Calculated properties

| crystal | case | theory | remark | nuclear quadrupole coupling constant C_Q of ¹⁷O [MHz] |
|---|---|---|---|---|
| a-InGaZnO4 (cooling rate 3 K/ps) | O atom (bonded to 2 In and 1 Ga; 3.39 Å from the defect) at interstitial H (charge -1; as H on metal; nearest metals Zn at 1.7 Å, Ga at 1.8 Å, Ga at 3.0 Å, Zn at 3.3 Å and Ga at 3.3 Å) | HSE06 on r2SCAN geometries | such values missed their lab check; a learned potential made the glass; usually not the lowest form at this charge; includes a lasting rearrangement of the glass | 3.95 |